Computed values

crystal & symmetry & system & theory & remark & result \\
\hline
Ni$_5$Ti & Cmmm, No. 65 & -2% uniaxial strain along [001] & r2SCAN & - & volume 11.0 Å³/atom \\
Li$_2$RbF$_3$ & I4/mmm, No. 139 & - & r2SCAN & - & conduction-band effective mass 0.58 m₀ \\
Bi$_2$Sb$_2$SeTe$_5$ & C2/m, No. 12 & - & rVV10 & - & volume 34.2 Å³/atom \\
ZnCdSSe & Cm, No. 8 & - & PBEsol & - & softest optical mode frequency at q = 0 (negative if unstable) 32.91 cm⁻¹ \\
RhKTe$_2$ & R-3m, No. 166 & - & PBEsol & - & volume 27.4 Å³/atom \\
Ag$_2$NaPd$_3$O$_6$ & P2/m, No. 10 & - & r2SCAN & - & DOS within ~0.4 eV of E$_F$ 0.395 states/eV per atom \\
NbCrSr$_2$O$_6$ & C2/m, No. 12 & - & HSE06 & not the ground state & volume 12.2 Å³/atom \\
MgCd$_4$Se$_5$ & I-4m2, No. 119 & - & r2SCAN & - & reciprocal of the direction-averaged inverse hole effective mass 0.328 m₀ \\